Computed values

1. the reactant complex of the gas-phase oxidative addition Mo(CH2CHCH2)Cp(CO) + CH3OH → MoH(CH2CHCH2)(CH3O)Cp(CO), singlet: ωB97X-D3(BJ) scissile O–H bond distance 0.96 Å, Mayer bond index of the O-H bond that the reaction cleaves 0.93, distance between the Mo and O atoms that become bonded in the reaction 2.27 Å, Mayer bond order of the new Mo–O bond made by the reaction 0.27, distance between the Mo and H atoms that become bonded in the reaction 2.68 Å, Mayer bond order of the new Mo–H bond made by the reaction 0.03